Formula, Symmetry, Case, Method, Remark, Result
β-SiC, -, "substitutional B impurity at the C site, 3C polytype, charge 0, spin 1/2, about C1 symmetry, nucleus: Si with 3 C at 1.87 to 1.88 Å and 1 B at 2.02 Å, 2.02 Å from the atom with the most spin", r²SCAN on HSE06 geometries, -, spin density integrated over the atom's Voronoi cell 0.107 electrons
two-atom system of uncharged Cl and Bi in free space, -, "collision treated classically, repulsive wall only, lowest state found, as a function of relative translational energy", scalar-relativistic ωB97M-V, not checked against measurements, momentum-transfer cross section at 100 eV 4.84 Å²; momentum-transfer cross section at 300 eV 2.93 Å²; momentum-transfer cross section at 1000 eV 1.55 Å²; momentum-transfer cross section at 3000 eV 0.787 Å²
dissociation step *MoH(CO) → *MoH + *CO on the (110) facet of Mo, -, -, rev-vdW-DF2, this method puts whole depositions too far uphill, ΔrE for separately adsorbed species 0.53 eV
nitrogen incorporated in place of oxygen in an amorphous In-Zn-O network (In-to-Zn ratio of 5 to 1), -, "oxygen position formerly bound to one zinc (2.07 Å) and three indium atoms (2.16, 2.19, 2.33 Å)", r²SCAN, "a learned potential made the glass; not checked against measurements, and a related check on crystals missed; the RPA puts such levels lower in energy; one site in one model; includes a lasting rearrangement of the glass", (1+/1-) thermodynamic transition level below the conduction band edge 0.19 eV
the gas-phase ion-pair formation e⁻ + Si(O)H(OH) → Si(O)H⁺ (rearranged) + OH⁻ + e⁻, -, -, r²SCAN-D4//ωB97X-D3(BJ), not checked against measurements, 0 K thermochemical threshold energy 10.23 eV
gaseous WBr, -, name: tungsten monobromide, ωB97M-V//ωB97X-D3(BJ), -, energy of the optimised cation relative to the vertically ionised molecule -0.15 eV
gas-phase dissociative ionization e⁻ + Zr(MeCp)Me → Zr(MeCp) + CH3⁺ + 2 e⁻, -, -, PBE0-D3(BJ)//ωB97X-D3(BJ), not checked against measurements; a ground state's spin is unsure, 0 K thermochemical threshold energy 12.95 eV
HI* → H* + I* on W(110), -, -, harmonic transition-state theory on RPBE//rev-vdW-DF2, the saddle is mainly another motion than the bond's breaking, "log10 k_fwd (s⁻¹) at 200 °C 12.3; log10 k_fwd (s⁻¹) at 300 °C 12.4; log10 k_fwd (s⁻¹) at 400 °C 12.4; log10 kb (s⁻¹ per site, unit coverages) at 300 °C -7.5; log10 of the probability of reaction per surface impingement from the gas at 300 °C -0.9"
clean Ru(0001) surface, -, "band of the symmetric Ru-N stretch of NH2 bonded to two Ru (mixed with the skeletal bend at Ru bonded to N and 9 Ru; one mode per cell) at the reacting site after the step NH3 → NH2* + H* (NH3 dissociates at a bond to H), A_cell = 1.0 nm²", r²SCAN+rVV10, such values missed their lab check in r2SCAN+rVV10; the product may have lower forms, ω_harm 517 cm⁻¹; harmonic vibrational frequency upon H-to-D isotopic substitution 491 cm⁻¹
"vacancy-compensated Gd-doped Pca2₁ Hf0.5Zr0.5O2, Gd on 6.25% of cation sites and vacancies on 1.56% of O sites", -, "(111) film, εxx = εyy = 0%, single SQS cell (Hf15Zr15Gd2O63), lowest unconstrained switching pathway found, 32 f.u. switched", r²SCAN+rVV10, not checked against measurements, energy barrier for polarization reversal 40.5 meV per formula unit
La2O3, P-3m1, "A-type structure, in shear on (11-20) along [0001], other stresses relaxed", r²SCAN, "the indices depend on the axes' setting, which may be turned 180° about c from the usual one", stiffness of the softest long-wavelength acoustic mode at a shear strain of 28% 1.3 GPa
SiGe (F-43m) with B on 3.12% of the Si sites (7.3×10²⁰ cm⁻³), -, "ordered alloy, periodic array of neutral dopants, at the undoped r2SCAN lattice, no spin-orbit coupling", HSE06 on r²SCAN geometries, not checked against measurements, "VBM energy of the doped crystal relative to the pristine VBM, after alignment at the host cores 0.097 eV; unfolded weight at the valence band edge Ev 99 %; VBM weight on B 1.7 %; dopant-induced CB edge shift (host-core reference) 0.059 eV; spectral weight retained by the conduction band edge 100 %; CBM weight on B 0.7 %"
GaN(0001) surface with hydrogen adatoms, -, "reaction GaCl(g) → GaCl* (adsorption of a growth species), H-covered to 0.75 monolayer, 1.05 nm² periodic surface cell", ωB97M-V//r²SCAN+rVV10, not checked against measurements, adsorption energy (negative values indicate binding) -1.72 eV
dissociation of adsorbed SiH2Cl2 into adsorbed SiH2Cl and Cl on Ir(111), -, -, r²SCAN+rVV10//rev-vdW-DF2, "the same calculation in rev-vdW-DF2 missed its lab check; it probably has a faster way to split; only an estimate, as no saddle converged; a reactant or product has no intact minimum", ETS relative to the gas-phase reactant -0.48 eV
gas-phase reaction NbI5 + N2H4 → Nb(NH2NH)I4 + HI, -, -, r²SCAN-D4//ωB97X-D3(BJ), the same calculation in ωB97M-V missed its lab check on transition metals' reaction enthalpies, enthalpy of reaction at 298 K -48.5 kJ mol⁻¹
gaseous BOI, -, name: iodooxoboron, ωB97M-V without VV10//ωB97X-D3(BJ), -, molecular dipole moment 3.37 D
borophosphosilicate glass with three B and two P to 14 Si (modelled as Si28B6P4O75), -, one Ar atom, transition-state theory on r²SCAN+rVV10, not checked against measurements; the glass is a bond-switching model; uncertain by an order of magnitude or more; a real film may be far more permeable, "median log10 gas permeability over 5 cells (mol·m⁻¹·s⁻¹·Pa⁻¹, dilute limit, 25 °C) -30.9; median log10 gas permeability over 5 cells (mol·m⁻¹·s⁻¹·Pa⁻¹, dilute limit, 200 °C) -24.6; median log10 gas permeability over 5 cells (mol·m⁻¹·s⁻¹·Pa⁻¹, dilute limit, 400 °C) -21.4; median log10 gas permeability over 5 cells (mol·m⁻¹·s⁻¹·Pa⁻¹, dilute limit, 900 °C) -18.2"
gas-phase reaction TeH(iPr) → TeH2 + propene, -, -, transition-state theory on ωB97M-V//PBE0-D3(BJ), not checked against measurements; spin-contaminated, lg(k∞/s⁻¹) at T = 200 °C -8.4; lg(k∞/s⁻¹) at T = 300 °C -4.4; lg(k∞/s⁻¹) at T = 400 °C -1.6
beta-Si3N4, -, "Ir interstitial, spin magnetic moments of 1 and 0 μB in charge states 0 and -1, respectively", DD-r²SCAN, such values missed their lab check, "ΔE_rel at q = 0, initial geometry q = -1 1.63 eV; Huang–Rhys factor in charge state 0, starting from the geometry of charge state -1 74; accepting-mode phonon energy ħΩ for charge state 0, along the 0/-1 configuration coordinate 20 meV; ΔE_rel at q = -1, initial geometry q = 0 1.44 eV; Huang–Rhys factor in charge state -1, starting from the geometry of charge state 0 58; accepting-mode phonon energy ħΩ for charge state -1, along the 0/-1 configuration coordinate 22 meV"
amorphous InGaZnO4 of low density (5.24 g/cm³), -, "O atom (bonded to 2 Ga and 1 Zn; 2.83 Å from the defect) at an O vacancy holding one H (charge -1; as H on metal; the missing O was bonded to 2 Ga and 1 Zn; nearest metals Ga at 1.8 Å, Ga at 1.9 Å, Zn at 2.4 Å, Zn at 3.1 Å and Zn at 3.3 Å)", HSE06 on r²SCAN geometries, "such values missed their lab check; a learned potential made the glass; metals trap two of the electrons, and in HSE06 such forms are almost never as stable as charge +1", C_Q (e²qQ/h) of ¹⁷O 4.68 MHz
the gas-phase reaction In(Me-amd) + H2O → In(OH) + HMe-amd, -, "Me-amd: N,N'-dimethylacetamidinato", PBE0-D3(BJ), not checked against measurements, reaction enthalpy at 298 K 18.5 kJ mol⁻¹; ΔS_rxn at 298 K and 1 bar 14 J/(mol K)
OH-terminated amorphous SiO2 (4.1 OH nm⁻²), -, "reaction OH* + pyrrole → NC4H4* + H2O, cell footprint 1.45 nm², gas pressure set to 10 Pa", transition-state theory on rev-vdW-DF2//r²SCAN+rVV10, "this method missed its lab check on sticking probabilities; an approximate top, which may be no true saddle; one patch of a glass that a learned potential made; the adsorbed and transition states count from slightly different forms of the surface; the slab has a lower form", "base-10 logarithm of the per-site net rate in s⁻¹ at 150 °C, assuming no competing reactions -9.7; base-10 logarithm of the per-site net rate in s⁻¹ at 250 °C, assuming no competing reactions -7.9; base-10 logarithm of the per-site net rate in s⁻¹ at 350 °C, assuming no competing reactions -6.7; base-10 logarithm of the per-site net rate in s⁻¹ at 450 °C, assuming no competing reactions -5.8"
Al interstitial in a-Ru70Ta30, -, "relaxed from the largest voids, site-averaged", r²SCAN, a learned potential made the glass, Al Bader charge at the local minimum 1.80 e; V_Bader(Al) at the energy minimum 6.1 Å³; local magnetic moment of Al in the relaxed position 0.0 Bohr magnetons; nearest-neighbor distance of Al in the relaxed structure 2.46 Å
interstitial O in amorphous In-Ga oxide (In:Ga = 2:1), -, "at a site where it rests at charge 0 as a peroxide ion, with O bonded to In at 2.12 Å, In at 2.19 Å, and O bonded to In at 2.22 Å, In at 2.25 Å, In at 2.35 Å, Fermi level at the conduction band minimum, against ½O2", HSE, "a learned potential made the glass; not checked against measurements, and a related check on crystals missed; a single hole may be bound too weakly; one site in one model", E_f (q = -1) 0.82 eV
AlSb, F-43m, -, r²SCAN, -, phonon f_max 10.3 THz; speed of sound of the slow TA branch averaged over all directions 2.60 km/s; directionally averaged fast transverse sound velocity 2.97 km/s; angle-averaged longitudinal acoustic (LA) velocity 4.88 km/s
reaction Al(N(CH3)2)2Cl* → Al(N(CH3)2)Cl* + N(CH3)2* on Al-terminated θ-CuAl2(001), -, -, harmonic transition-state theory on RPBE//rev-vdW-DF2, -, "log10 k_fwd (s⁻¹) at 200 °C 9.0; log10 k_fwd (s⁻¹) at 300 °C 9.8; log10 k_fwd (s⁻¹) at 400 °C 10.4; log10 kb (s⁻¹ per site, unit coverages) at 300 °C 9.3; log10 of the probability of reaction per surface impingement from the gas at 300 °C -0.1"
"amorphous multicomponent oxide with In, Ga and Zn cations in a mole ratio of 1:4:1", -, metal with a share of the trapped electrons at an O vacancy (charge 0), LAK on r²SCAN geometries, such values missed their lab check; a learned potential made the glass; some sites include a lasting rearrangement of the glass, arithmetic mean of the unsigned ⁷¹Ga quadrupole couplings C_Q (eQV_zz/h) at 13 such gallium sites 19.6 MHz; min abs(C_Q) of ⁷¹Ga for 13 sites with Ga as that atom 9.6 MHz; largest magnitude of the ⁷¹Ga quadrupole coupling constant C_Q over 13 sites where the metal is Ga 32.8 MHz; SD (1σ) of absolute ⁷¹Ga C_Q values (13 Ga sites) 7.6 MHz; size of the quadrupole coupling C_Q of ⁷¹Ga (mean over the 9 sites where it's bonded to 3 O) 22.0 MHz; size of the quadrupole coupling C_Q of ⁷¹Ga (mean over the 4 sites where it's bonded to 4 O) 14.2 MHz
"(Be, Si) co-doped layered hexagonal AlN with 12.5% Be and 12.5% Si on the cation sites, layers held flat", -, "0 GPa, Al36Be6Si6N48 quasirandom supercell, single configuration", r²SCAN+rVV10, -, effective CN of N 4.3; mean N bond length 1.895 Å
Al3Sc, Pm-3m, "free-standing 0.72 nm thick (110) film, 5 atomic layers, both faces Al-terminated", PBEsol on rescaled r²SCAN geometries, -, Fermi-level DOS per atom 0.681 states/(eV atom)
Cl_O in amorphous In-Ga-Zn-O (In:Ga:Zn = 1:1:2), -, "charge +1, as a chloride ion, with Cl bonded to Zn at 2.53 Å, In at 2.65 Å, In at 2.76 Å, Zn at 2.82 Å", r²SCAN, a learned potential made the glass, "highest local vibrational mode frequency of the defect (harmonic, frozen host) 217 cm⁻¹; atoms-in-molecules (AIM) charge on that chlorine atom -0.67 e"
HF on clean amorphous Al2O3, -, "coverage 0.90 per nm², reacted: split into F (on Al) and H (on O), 1 F-H bond opened", r²SCAN+rVV10, "not checked against measurements; one small patch, and a learned potential made the glass; other products may be lower", reactive adsorption energy relative to the gas-phase molecule (negative = exothermic) -2.64 eV
Zr(NMe2)4 adsorbed on bare rutile TiO2(110), -, "adsorbed without dissociation, 0.87/nm²", r²SCAN+rVV10, "not checked against measurements; partly dissociated, with a bond stretched by over 18%; the gap nearly closes, so it's sensitive to the cell and method; depends on the slab's thickness; at best metastable, as a reacted form is lower in r2SCAN+rVV10", "energy of adsorption, negative when adsorption is favorable -2.86 eV"